gallium monoarsenide in F-43m, ordered alloy with antimony at a site fraction x = 1/8 on the arsenic sublattice, neutral Ga8As7Sb supercell, space group F-43m, uniaxial tension along [111], all other stress components relaxed by DFT-r2SCAN => Ga-As bond length (most elongated bond of this type) under a tensile strain of 0% 2.484 Å, Ga-As bond length (most elongated bond of this type) under a tensile strain of 1% 2.501 Å, Ga-As bond length (most elongated bond of this type) under a tensile strain of 2.5% 2.528 Å, Ga-As bond length (most elongated bond of this type) under a tensile strain of 5% 2.579 Å, Ga-As bond length (most elongated bond of this type) under a tensile strain of 7.5% 2.637 Å, Ga-As bond length (most elongated bond of this type) under a tensile strain of 10% 2.710 Å